Simulation summary

Crystal & Case & Method & Remark & Result \\
\hline
amorphous InGaZnO4 (cooled at 270 K/ps) & Ga atom (neighbours O at 1.89, 1.92, 1.95 and 2.01 Å; H at 1.67 Å; nearest metal Ga at 3.00 Å; 1.67 Å from the defect) at interstitial H (charge -1; as H on metal; nearest metals Ga at 1.7 Å, Zn at 1.8 Å, Zn at 2.6 Å, In at 3.0 Å and Ga at 3.1 Å) & DFT (r2SCAN) & such values missed their lab check; a learned potential made the glass; usually not the lowest form at this charge & ⁷¹Ga NMR quadrupolar coupling parameter C_Q 19.5 MHz; asymmetry ηQ of the quadrupole coupling tensor 0.63 \\
a-In–Ga–Zn–O with cation ratio In:Ga:Zn = 2:2:1 & Ga atom (bonded to 4 O at 1.81 to 1.87 Å) (the lower in coupling of 2 such), defect-free, melt-quenched sample 8 & LAK on r2SCAN geometries & such values missed their lab check; a learned potential made the glass & ⁷¹Ga NMR quadrupolar coupling parameter C_Q -16.9 MHz \\
a-In–Ga–Zn–O with cation ratio In:Ga:Zn = 1:2:1 & Ga atom (bonded to 5 O; 2.38 Å from the defect) at interstitial H (charge +1; as a hydroxyl; nearest metals Ga at 2.4 Å, Ga at 2.4 Å, Zn at 2.4 Å, Ga at 2.7 Å and Zn at 2.9 Å) & LAK on r2SCAN geometries & such values missed their lab check; a learned potential made the glass; the sign means little, as η is near 1 & ⁷¹Ga NMR quadrupolar coupling parameter C_Q -13.0 MHz \\
amorphous Ga2O3 (a-Ga2O3) & Ga atom (bonded to 4 O; 3.50 Å from the defect) at an O vacancy holding one H (charge -1; as H on metal; the missing O was bonded to 3 Ga; nearest metals Ga at 1.6 Å, Ga at 1.9 Å, Ga at 2.4 Å, Ga at 3.2 Å and Ga at 3.5 Å) & LAK on r2SCAN geometries & such values missed their lab check; a learned potential made the glass; metals trap two of the electrons, and in HSE06 such forms are almost never as stable as charge +1; the sign means little, as η is near 1 & ⁷¹Ga NMR quadrupolar coupling parameter C_Q 11.9 MHz \\
amorphous In-Ga-Zn oxide (In:Ga:Zn = 1:3:2) & Ga atom (bonded to 5 O; to 4 O without the defect; 2.36 Å from the defect) at interstitial H (charge -1; as a hydroxyl; nearest metals Ga at 2.4 Å, Zn at 2.6 Å, In at 3.0 Å, Ga at 3.1 Å and Zn at 3.3 Å) & DFT (r2SCAN) & such values missed their lab check; a learned potential made the glass; metals trap two of the electrons, and in HSE06 such forms are almost never as stable as charge +1; includes a lasting rearrangement of the glass & ⁷¹Ga NMR quadrupolar coupling parameter C_Q 15.2 MHz; asymmetry ηQ of the quadrupole coupling tensor 0.78 \\
amorphous Ga-Zn oxide (Ga:Zn = 1:2) & Ga atom (bonded to 4 O at 1.79 to 1.86 Å), defect-free, quenched sample 2 & HSE06 on r2SCAN geometries & such values missed their lab check; a learned potential made the glass & ⁷¹Ga NMR quadrupolar coupling parameter C_Q -12.3 MHz \\
amorphous In-Ga-Zn oxide (In:Ga:Zn = 4:2:3) & Ga atom (bonded to 5 O at 1.83 to 2.17 Å), defect-free, quenched sample 2 & r2SCAN with semicore states & such values missed their lab check; a learned potential made the glass & ⁷¹Ga NMR quadrupolar coupling parameter C_Q 14.9 MHz \\
a-InGaO (In:Ga = 3:1) & Ga atom (neighbours O at 1.80, 1.85 and 1.87 Å; H at 1.61 Å; nearest metal In at 3.02 Å; 1.61 Å from the defect) at an O vacancy holding two H (charge 0; as two H on metals; the missing O was bonded to 1 In and 2 Ga; nearest metals Ga at 1.8 Å, In at 2.2 Å, Ga at 2.5 Å, Ga at 2.9 Å and Ga at 3.5 Å) & HSE06 on r2SCAN geometries & such values missed their lab check; a learned potential made the glass & ⁷¹Ga NMR quadrupolar coupling parameter C_Q 14.2 MHz; asymmetry ηQ of the quadrupole coupling tensor 0.69 \\
a-In–Ga–Zn–O with cation ratio In:Ga:Zn = 2:1:2 & Ga atom (bonded to 4 O; 3.66 Å from the defect) at an O vacancy (charge +2; the missing O was bonded to 3 In; nearest metals In at 2.2 Å, In at 2.9 Å, In at 3.0 Å, Zn at 3.1 Å and Ga at 3.6 Å) & HSE06 on r2SCAN geometries & such values missed their lab check; a learned potential made the glass & ⁷¹Ga NMR quadrupolar coupling parameter C_Q 21.7 MHz \\
amorphous In-Ga-Zn oxide (In:Ga:Zn = 2:1:1) & Ga atom (bonded to 4 O at 1.83 to 1.87 Å), defect-free, quenched sample 5 & r2SCAN with semicore states & such values missed their lab check; a learned potential made the glass & ⁷¹Ga NMR quadrupolar coupling parameter C_Q 13.4 MHz \\
amorphous In-Ga oxide (In:Ga = 1:1) & Ga atom (bonded to 4 O; 3.00 Å from the defect) at interstitial H (charge +1; as a hydroxyl; nearest metals Ga at 2.4 Å, In at 2.7 Å, Ga at 3.0 Å, Ga at 3.0 Å and In at 3.1 Å) & LAK on r2SCAN geometries & such values missed their lab check; a learned potential made the glass & ⁷¹Ga NMR quadrupolar coupling parameter C_Q 19.1 MHz \\
a-In–Ga–Zn–O with cation ratio In:Ga:Zn = 2:3:1 & Ga atom (bonded to 4 O; to 5 O without the defect; 2.46 Å from the defect) at an O vacancy holding two H (charge +2; as one H on metal and a hydroxyl; the missing O was bonded to 1 In and 2 Ga; nearest metals Ga at 2.0 Å, In at 2.0 Å, Ga at 2.5 Å, Zn at 3.5 Å and Ga at 3.5 Å) & DFT (r2SCAN) & such values missed their lab check; a learned potential made the glass & ⁷¹Ga NMR quadrupolar coupling parameter C_Q 11.9 MHz; asymmetry ηQ of the quadrupole coupling tensor 0.76 \\
amorphous In-Ga-Zn oxide (In:Ga:Zn = 4:1:1) & Ga atom (bonded to 5 O; 3.93 Å from the defect) at an O vacancy (charge +2; the missing O was bonded to 3 In and 1 Ga; nearest metals In at 2.2 Å, Ga at 2.2 Å, In at 2.4 Å, In at 2.7 Å and Zn at 3.0 Å) & DFT (r2SCAN) & such values missed their lab check; a learned potential made the glass; includes a lasting rearrangement of the glass & ⁷¹Ga NMR quadrupolar coupling parameter C_Q 13.8 MHz; asymmetry ηQ of the quadrupole coupling tensor 0.28 \\
amorphous In-Ga oxide (In:Ga = 1:2) & Ga atom (bonded to 5 O; 3.71 Å from the defect) at an O vacancy (charge 0; the missing O was bonded to 2 In and 1 Ga; nearest metals Ga at 1.6 Å, In at 1.9 Å, In at 2.4 Å, Ga at 3.0 Å and Ga at 3.4 Å) & HSE06 on r2SCAN geometries & such values missed their lab check; a learned potential made the glass & ⁷¹Ga NMR quadrupolar coupling parameter C_Q 27.3 MHz \\
amorphous In-Ga-Zn oxide (In:Ga:Zn = 3:1:1) & Ga atom (bonded to 4 O; 3.75 Å from the defect) at an O vacancy holding two H (charge +2; as one H on metal and a hydroxyl; the missing O was bonded to 3 In and 1 Ga; nearest metals Ga at 1.7 Å, In at 2.3 Å, In at 2.6 Å, In at 2.9 Å and In at 3.3 Å) & DFT (r2SCAN) & such values missed their lab check; a learned potential made the glass & ⁷¹Ga NMR quadrupolar coupling parameter C_Q 14.4 MHz; asymmetry ηQ of the quadrupole coupling tensor 0.40 \\
a-InGaO (In:Ga = 1:5) & Ga atom (bonded to 4 O; 1.62 Å from the defect) at an O vacancy holding one H (charge -1; as H on metal; the missing O was bonded to 3 Ga; nearest metals Ga at 1.6 Å, In at 1.8 Å, Ga at 2.1 Å, Ga at 3.1 Å and Ga at 3.4 Å) & HSE06 on r2SCAN geometries & such values missed their lab check; a learned potential made the glass; metals trap two of the electrons, and in HSE06 such forms are almost never as stable as charge +1 & ⁷¹Ga NMR quadrupolar coupling parameter C_Q -21.8 MHz \\